Calculated properties

crystal; space group; case; theory; remark; result
orthorhombic Li2BaSi; Pmmn; r2SCAN structure, axes a < c < b; r2SCAN + spin-orbit coupling; its Fermi surface is small, so slight doping could change this greatly; mean Fermi velocity vF 2.73 ×10⁵ m/s
the gas-phase dissociative ionization e⁻ + LuBr2 → LuBr + Br⁺ + 2 e⁻; -; -; CCSD(T)//ωB97X-D3(BJ); not checked against measurements; thermodynamic threshold energy at 0 K 15.39 eV
otherwise H-covered 4H-SiC(0001) with bilayer steps; -; reaction SiCl4(g) → SiCl3* + Cl* (dissociative adsorption) at two neighbouring atoms of a step's edge (bare C and bare C), 2.62 nm² cell; r2SCAN+rVV10; not checked against measurements; "ΔE_ads before reaction (negative if bound) -0.35 eV; energy of the product relative to the separated reactants -1.05 eV"
otherwise bare GaN(10-10) slab with adsorbed acetic acid; -; coverage 1.01 per nm², reacted: split into C2H3O2 (on Ga) and H (on N), 1 O-H bond opened; r2SCAN+rVV10; "not checked against measurements; other products may be lower"; ΔE_ads, reactive, from the gas phase (exothermic < 0) -3.71 eV